r²SCAN+rVV10 predicts that a CuInP2S6-type monolayer of CuScP2Se6 (uniform polarization reversal at fixed lattice, at the transition state) (remark: not checked against measurements) has a closest Sc–Se contact around 6-coordinate Sc of 2.69 angstrom, a largest Sc–Se interatomic distance for Sc with 6 neighbours of 2.77 angstrom, a closest Cu–Se contact around 6-coordinate Cu of 2.43 angstrom and a largest Cu–Se interatomic distance for Cu with 6 neighbours of 3.28 angstrom.
r²SCAN on HSE06 geometries gives Ag on Zn's site next to N on O's site in wurtzite ZnO (space group P63mc) (charge +2, spin 1, about Cs symmetry) a total spin-up minus spin-down population of the Ag atoms of 0.16 electrons, a total spin-up minus spin-down population of the N atoms of 1.06 electrons, a total spin-up minus spin-down population of the O atoms of 0.63 electrons and a total spin-up minus spin-down population of the Zn atoms of 0.15 electrons.
r2SCAN predicts that diffusion of the pair of substitutional Cl and a vacancy on Si sites along the (114)[1-10] symmetric tilt grain boundary in C11b MoSi2 (remark: not checked against measurements) has a migration energy along [1-10] of 2.70 eV, a migration energy along [22-1] of 4.06 eV, a minimum migration barrier over directions, relative to the bulk value of 1.18 eV and a migration barrier in the easiest direction minus the bulk's, plus the segregation energy of -2.04 eV.
BEEF-vdW on rev-vdW-DF2 geometries predicts that an ordered monolayer of the phosphonic acid C12H24F3O3P (R-PO(OH)2 → RPO3H* + H*, R = 12,12,12-trifluorododecyl, H* on a surface anion) on unpassivated (110) face of rutile-structured SnO2 (grafting density 2.33 molecules/nm², 1 per simulation cell) (remark: this kind of calculation missed its lab check; sensitive to the slab's thickness; such changes were mostly too negative; protons moved, so the layer isn't quite the equation's product) has a WF shift vs. uncoated substrate (flat-band vacuum-level step) of -0.81 eV.
rev-vdW-DF2 gives the band of the Mo-Cl stretch of Cl bonded to Ir and Mo (one mode per cell) at the reacting site after the step MoO2Cl2 → MoOCl2* + O* on uncovered (111) face of iridium (supercell cross-section 1.0 nm²) (remark: not checked against measurements; the product may have lower forms) an IR intensity per cell with the field normal to the surface of 5.4 km/mol.
rev-vdW-DF2//r²SCAN+rVV10 predicts that the reaction Ga(hfac)2* + F* + Hhfac(g) → Ga(hfac)3* + HF(g) at a top Ga atom (originally bonded to 3 N and 3 F) on GaN(0001) with 0.75 ML F (relative to top-layer Ga) (1.40 nm^2 surface supercell) (remark: not checked against measurements; a state may be metastable; crowded by its periodic images; the polar slab has an unscreened field) has a reaction energy ΔE for taking up the ligand of -0.29 eV.
r²SCAN-D4//ωB97X-D3(BJ) gives the gas-phase ligand exchange MoCl4 + Al(C2H5)3 → Mo(C2H5)Cl3 + Al(C2H5)2Cl (remark: not checked against measurements) a reaction enthalpy ΔHr (298 K) of -77.8 kJ/mol.
r2SCAN gives a Ga atom (bonded to 4 O; to 5 O without the defect; 2.39 Å from the defect) at an O vacancy holding two H (charge +2; as one H on metal and a hydroxyl; the missing O was bonded to 2 In and 2 Ga; nearest metals Ga at 1.8 Å, In at 2.4 Å, Ga at 2.4 Å, In at 2.4 Å and Ga at 3.4 Å) in indium gallium oxide (amorphous, 3 In per 1 Ga) (remark: not checked against measurements; a learned potential made the glass; without the cell's charged background, about 0.2 eV higher per unit of positive charge; with the core hole its sign may differ) a ΔEB(Ga 1s, initial state) with respect to the pristine-film Ga average of 0.60 eV and a Ga 1s binding energy shift without final-state effects, relative to the same atom in the absence of the defect of 0.35 eV.
r2SCAN gives the 36 Ga atoms in indium gallium oxide (amorphous, 1 In per 1 Ga) (defect-free, melt-quenched sample 8) (remark: such values missed their lab check; a learned potential made the glass) an absolute gallium-71 quadrupolar coupling C_Q averaged over all gallium atoms of 17.1 MHz, a mean absolute value of C_Q (eQV_zz/h) for ⁷¹Ga in the 20 GaO4 units of 17.1 MHz and a mean absolute value of C_Q (eQV_zz/h) for ⁷¹Ga in the 16 GaO5 units of 17.0 MHz.
PBEsol on HSE06 geometries predicts that Ag on Mg's site in MgO (space group Fm-3m) (charge 0, spin 1/2, about D4h symmetry, nucleus: Mg with 6 O at 1.99 to 2.12 Å, 4.25 Å from the atom with the most spin, mean of 4 alike) has a magnesium-25 quadrupole coupling constant eQV_zz/h of -5.29 MHz and a N↑ − N↓ in the atom's Voronoi cell of 0.003 electrons.
r²SCAN+rVV10 predicts that the etch step (*Si)2(*SiCl)Si• + PF5(g) → (*Si)2(*SiCl)SiF + PF4(g) (the dangling bond taking F from PF5) on Si(100)-2×1 with the dangling bond of every dimer atom saturated by one Cl (supercell cross-section 1.18 nm²) (remark: its k-points omit Γ, so the gap may be too wide) has a highest occupied level of the slab relative to the vacuum level before reaction of -6.07 eV, an energy of the lowest unoccupied state of the initial slab, referenced to vacuum of -4.94 eV and a highest occupied energy level of the slab relative to vacuum after the reaction step and removal of any gaseous product of -6.27 eV.
DD-r²SCAN predicts that a Sr–N defect pair (Sr_Hf–N_O) in HfZrO4 (space group Pc) (ordered alloy, ground-state structure in each charge state) (remark: not checked against measurements) has a relaxation volume of the defect with charge 0 of 16.3 Å3.
HSE06 ΔSCF on r²SCAN geometries gives a Ga atom (with a share of the trapped electrons; neighbours O at 1.87, 1.91 and 1.97 Å; nearest metal Ga at 2.40 Å; 1.56 Å from the defect) at an O vacancy holding one H (charge -1; as H on metal; the missing O was bonded to 3 Ga; nearest metals Ga at 1.6 Å, Ga at 1.7 Å, Ga at 2.1 Å, Ga at 3.2 Å and Ga at 3.6 Å) in gallium zinc oxide (amorphous, 5 Ga per 1 Zn) (remark: not checked against measurements; a learned potential made the glass; metals trap two of the electrons; without the cell's charged background, about 0.2 eV higher per unit of positive charge) a Ga 2p BE shift vs. mean Ga BE of the defect-free film of -0.29 eV.
r2SCAN predicts that F at the Σ11 (332)[1-10] symmetric tilt grain boundary in fcc Cu (substitutional at Cu site, 3.34 solute atoms/nm²) (remark: the solute changed the boundary's structure) has a nearest-neighbor F-Cu distance (shortest) of 2.03 angstrom, a minimum F–F separation of 2.53 angstrom, a Q_Bader of solute F of -0.74 e and a solute-induced expansion normal to the boundary (relative to the clean boundary) of -0.07 angstrom.
rev-vdW-DF2 gives the reaction ScCp2Cl* → ScCp2* + Cl* on Al/Sc-terminated Al3Sc(111) precovered with 3.4 CH3CH(CH2)CH3 per nm² (cell cross-section 2.03 nm^2) (remark: the barrier may be too high, as the path starts above the reactants' lowest state) a r(Sc···Cl) of the scissile bond in the transition structure of 3.86 angstrom, a modulus of the imaginary harmonic frequency of the transition structure on a rigid slab of 71 cm⁻¹, a net Bader charge of the adsorbate at the transition state of -0.23 e and a ZPE difference between transition state and initial state of 0.02 eV.
PBEsol gives diffusion of magnesium along a Σ7 (321)[-111] symmetrical tilt grain boundary in face-centered cubic rhodium (remark: the same calculation in r2SCAN missed its lab check) an activation energy for diffusion along [-111] (including any defect formation energy) of 1.85 eV, an activation energy for diffusion along [1-45] (including any defect formation energy) of 2.17 eV, an activation energy in the easiest direction minus the bulk value of -2.07 eV and a Qgb,min − Q_bulk + E_seg of -2.27 eV.
rev-vdW-DF2 gives CH2CH(ads) → C2H2(ads) + H(ads) on RuAl(110) with mixed Al/Ru termination (remark: the saddle is mainly another motion than the bond's breaking) a r(C···H) of the scissile bond in the transition structure of 1.16 angstrom, a modulus of the imaginary harmonic frequency of the transition structure on a rigid slab of 212 cm⁻¹, a net Bader charge of the adsorbate at the transition state of -0.98 e and a ZPE difference between transition state and initial state of -0.06 eV.
r²SCAN ΔSCF on r²SCAN+rVV10 geometries predicts that a C atom (bonded to 2 H, N and C; 2.9 Å above the adsorbate-free surface's top heavy atom; one of 4 alike) of intact adsorbed Ta(NtBu)(NEt2)3 on clean α-Al2O3(0001) slab (at a coverage of 0.73/nm²) (remark: not checked against measurements; partly dissociated, with a bond stretched by over 18%) has a core-level C 1s binding-energy shift (relative to C bonded to 2 H, N and C in gaseous Ta(NtBu)(NEt2)3, a mean over 6 such atoms) of -0.50 eV, an initial-state part of the C 1s shift (relative to C bonded to 2 H, N and C in gaseous Ta(NtBu)(NEt2)3, a mean over 6 such atoms) of 0.31 eV and a final-state (screening) part of the C 1s shift (relative to C bonded to 2 H, N and C in gaseous Ta(NtBu)(NEt2)3, a mean over 6 such atoms) of -0.81 eV.
PBEsol gives Pca2₁ Hf0.5Zr0.5O2 with Ba on 6.25% and W on 6.25% of the cation sites (cell and ions relaxed to zero stress, single Hf14Zr14Ba2W2O64 SQS cell, single-domain state, 1 along the long axis, 3 along P measured from the fluorite phase) (remark: not checked against measurements) a piezoelectric constant e33 of -1.87 C/m2, a piezoelectric constant e31 of -2.56 C/m2, a piezoelectric constant e32 of -1.68 C/m2, a piezoelectric constant e15 of -0.31 C/m2 and a piezoelectric constant e24 of 0.72 C/m2.
DD-r²SCAN gives a N vacancy (V_N) in c-BN (overall spin moment 1 μB when the defect charge is +2, 0 μB when it is +1) a mass-weighted lattice relaxation ΔQ between the +2 and +1 charge states of 1.00 amu^½ Å and a max. atomic displacement, +2/+1 of 0.14 angstrom.
r²SCAN+rVV10 predicts that the ligand transfer O* + SiF4 → O-SiF3* + F*, which hands F to a top Ti atom (originally bonded to 5 O) on bare r-TiO2(110) (r = rutile) (1.15 nm^2 surface supercell) (remark: sensitive to the slab's thickness) has a d(F–Ti) of the new bond in the product of 1.76 angstrom and a d(Si–O) of the new bond in the product of 1.60 angstrom.
r²SCAN on HSE06 geometries predicts that Mg on Al's site next to Zn on Al's site in wurtzite AlN (space group P63mc) (charge +1, spin 3/2, about C1 symmetry, nucleus: N with 3 Al at 1.91 Å and 1 Mg at 2.25 Å, with the most spin) (remark: the ground state is unsure) has a ¹⁴N quadrupole coupling constant e²qQ/h of 4.13 MHz and a N↑ − N↓ in the atom's Voronoi cell of 0.543 electrons.
r²SCAN + harmonic transition-state theory predicts that F migration by the interstitial mechanism in MoP (space group P-6m2) (in the fastest direction, along [001]) (remark: not checked against measurements) has a log₁₀[D(100 °C)/(m² s⁻¹)] of -41.0, a log₁₀[D(400 °C)/(m² s⁻¹)] of -25.1, a log₁₀[D(800 °C)/(m² s⁻¹)] of -17.8, a diffusion activation energy Q (from the slope of the Arrhenius plot at 400 °C) of 2.63 eV and a log10 of the diffusion pre-exponential factor D0 (m²/s) at 400 °C of -5.4.
one-shot HSE06 on r²SCAN+rVV10 orbitals and geometries predicts that a free-standing (0001) film of 7 cation layers cut from α (corundum, R-3c) Al2O3 (indexed on a 4.8 × 4.8 × 13.0 Å cell, 2×2 cell, bare, doped with 1 La for Al per 78 Å² cell, dopants in the second cation layer) (remark: not checked against measurements) has a solution energy (taking up hexagonal La2O3 and giving off corundum) of 2.776 eV per La.
r2SCAN gives an H atom (neighbours Ga at 1.55 Å (which has 3 O); nearest O at 2.55 and 2.60 Å) at an O vacancy holding two H (charge 0; as two H on metals; the missing O was bonded to 2 Ga and 1 Zn; nearest metals Ga at 1.8 Å, Ga at 2.4 Å, Zn at 2.6 Å, Ga at 3.0 Å and Ga at 3.6 Å) in amorphous In-Ga-Zn-O (In:Ga:Zn = 1:4:1) (remark: such values missed their lab check, which had only other elements; a learned potential made the glass; includes a lasting rearrangement of the glass) a C_Q(²H) of 0.079 MHz and an asymmetry parameter of the nuclear quadrupole interaction of 0.06.
rev-vdW-DF2 gives NiCl adsorbed on Ni-terminated δ-Ni2Si(100) (axes b < a < c) precovered with 22.9 Ni per nm² (1.05 nm² cell) a shortest bond between an Ni atom of the adsorbate and an Ni atom of the surface of 2.37 angstrom, a nearest surface Ni distance from adsorbate Cl of 2.21 angstrom and a r(Ni–Cl) within the adsorbate of 2.19 angstrom.
r²SCAN on HSE06 geometries predicts that a Nb–La defect pair (Nb_Hf–La_Hf) in baddeleyite-type HfO2 (charge -1, spin 1/2, about C1 symmetry, nucleus: O with 1 Nb at 2.04 Å and 2 Hf at 2.07 to 2.12 Å, 2.04 Å from the atom with the most spin) (remark: the sign means little, as η is near 1) has a CQ(¹⁷O) of 1.60 MHz.
r2SCAN predicts that a vacancy–Ca defect pair (V_Ga–Ca_Ga) in beta-Ga2O3 (first Ga site 4-coordinate by O, mean 1.84 Å, second Ga site 6-coordinate by O, mean 2.00 Å, spin-only moments 0 μB (charge -2) and 1 μB (charge -3), charge -2 in a higher-lying local minimum) (remark: one charge is never the lowest (negative U); may be a broken-symmetry spin state; the pair isn't bound at some charges; an unsure charge correction; this method missed its lab check) has a charge-state transition level (−2/−3) referenced to the VBM of 0.90 eV and a charge-state transition level (−2/−3) under the CBM of 2.12 eV.
r²SCAN on HSE06 geometries predicts that F on O's site next to Zr on La's site in hexagonal La2O3 (space group P-3m1) (charge +1, spin 1/2, on the O site with 6 La at a mean 2.73 Å, about C1 symmetry, nucleus: O with 1 Zr at 2.16 Å and 3 La at 2.49 to 2.64 Å, 2.16 Å from the atom with the most spin) (remark: in a test radical the isotropic part was over 25% off the all-electron value) has a ¹⁷O isotropic hyperfine coupling constant of -14.2 MHz and an anisotropic ¹⁷O hyperfine coupling constant b (A∥ = a + 2b) of -1.72 MHz.
ωB97X-D3(BJ) predicts that the gas-phase oxidative addition Pt(CH3)2(cod) + CH3CH2I → Pt(C2H5)(CH3)2(cod)I (cod: 1,5-cyclooctadiene) has a Hirshfeld (stockholder) charge of platinum in the product of 0.47 e.
rev-vdW-DF2 predicts that Ag adatom on free-standing monolayer InSe (remark: a carrier spreads over the cell; not checked against measurements) has a neutral-state formation energy with face-centred cubic silver as the reference phase of 1.74 eV.
r²SCAN+rVV10//rev-vdW-DF2 predicts that the reaction Zr(N(CH3)2)4(g) + 3 Al(C2H5)3(g) → ZrAl3(s) + 4 CH3NCH2(g) + 9 C2H4(g) + 13/2 H2(g) (remark: this method missed its lab check, putting depositions too far uphill) has an electronic energy of reaction of 13.96 eV, a reaction Gibbs energy at 200 °C with all gaseous species at partial pressures of 1 bar of 2.43 eV, a reaction Gibbs energy at 300 °C with all gaseous species at partial pressures of 1 bar of 0.43 eV and a reaction Gibbs energy at 400 °C with all gaseous species at partial pressures of 1 bar of -1.57 eV.